r²SCAN gives Ti4RuBi2 (I4/mcm) a resistivity times mean free path along worst axis of 111 ×10⁻¹⁶ Ω m² and a spin polarisation of current of 97 %.
r2SCAN+U predicts that monoclinic PuRb2O2Br4 (C2/m) has a magnetisation of 0.082 T.
r²SCAN predicts that monoclinic Pu2NpPaS4 (P2/m) has a calculated band gap of 0.00 eV.
r²SCAN predicts that monoclinic CrTlS2 (P21/m) has an electron mass (at 16° from [10−1]) of 0.31 m_e, an electron mass (along b) of 0.44 m_e and an electron mass (along [101]) of 0.70 m_e.
r²SCAN predicts that hexagonal GaSc4N2S (P-6m2) has a plasma frequency of 3.43 eV, a rms Fermi velocity of 4.16 ×10⁵ m/s, a resistivity times mean free path of 17.8 ×10⁻¹⁶ Ω m², a lowest plasma frequency of 1.10 eV, a highest plasma frequency of 4.12 eV and a resistivity times mean free path along best axis of 12.3 ×10⁻¹⁶ Ω m².
r²SCAN predicts that Ca3PdAu (P21/c) has a mean Bader basin volume (Ca) of 16.5 Å³, a mean Bader basin volume (Pd) of 41.3 Å³ and a mean Bader basin volume (Au) of 46.0 Å³.
r2SCAN+rVV10 gives monoclinic BiAgRbCs (P21/m) an electrons per atom (filled shells, Bi 6s) of 1.8, a band centre from the valence band top (filled shells, Bi 6s) of -9.66 eV, an electrons per atom (filled shells, Bi 6p) of 4.5 and a band centre from the valence band top (filled shells, Bi 6p) of -0.78 eV.
r²SCAN gives cubic FeCrTa2 (Fm-3m) (remark: metallic, and in good metals electrons carry most of the heat) a bulk over shear modulus of 2.09, a longitudinal sound speed of 5.27 km/s, a transverse sound speed of 2.85 km/s, a mean sound speed of 3.18 km/s, a Debye temperature of 391 K and a minimum lattice thermal conductivity of 1.0 W/(m K).